Computed values

PBEsol on HSE06 geometries run on Si-I, Cu substitutional (Cu_Si), charge 0, spin 1/2, about Cs symmetry, nucleus: Si with 4 Si at 2.36 to 2.37 Å, 4.46 Å from the atom with the most spin, mean of 2 alike (remark: not the lowest state that a search found; not HSE06's ground state; a mean over unlike nuclei or directions; may be spin-contaminated; sensitive to the k-mesh; rough, as it's sensitive to the k-mesh; the isotropic part lacks core polarization) finished: isotropic ²⁹Si hyperfine coupling a = -8.09 MHz, axial ²⁹Si hyperfine coupling b (A∥ = a + 2b) = -2.44 MHz